compound & symmetry & method & result \\
\hline
CsPd$_5$AlS$_2$ & P4/mmm, no. 123 & r2SCAN & mass density 7.31 g/cm³; energy relative to competing phases 22 meV/atom; crystal binding energy relative to isolated atoms 4.13 eV atom⁻¹; electronic DOS g(E$_F$) 0.67 per eV per atom \\
PaV2Si2C & P4/mmm & PBEsol & mass density 7.93 g/cm³; energy relative to competing phases -65 meV/atom; electronic DOS g(E$_F$) 0.63 per eV per atom \\